Calculated properties

| crystal | space group | system | theory | remark | result |
|---|---|---|---|---|---|
| IrF3 | R-3c | (10-10) surface, 5.7 Å film | HSE06 | - | theoretical minimum direct band gap 1.608 eV |
| Hf2ZrPd9 | P4/mmm | neutral zirconium-on-hafnium antisite defect, 24-atom cell, μi = μi(pure element) | r²SCAN | - | ΔEf 0.18 eV |
| YMnAlS4 | Imma | neutral vacancy on the yttrium sublattice, 28-atom supercell | SOGGA | not the ground state | DOS near EF (about ±0.4 eV) 0.259 states/eV per atom; spin polarisation of the electronic states near the Fermi level 76.63 %; total spin moment per cell 16.82 μ_B; largest on-site spin moment 3.816 μ_B |
| BaSr2TiAl2O9 | P-3m1 | - | MACE-MPA-0 (machine-learned potential) | - | elastic modulus C44 77.27 GPa; highest Gamma-point phonon wavenumber of the calculated cell 653.9 1/cm; mixing energy relative to Sr3TiAl2O9 and Ba3TiAl2O9 in the P-3m1 structure 4.458 meV/atom; polycrystalline Poisson's ratio ν (Hill average) 0.285; longitudinal sound speed in the polycrystalline material 7.114 km s⁻¹; transverse elastic wave velocity in the polycrystal 3.903 km s⁻¹ |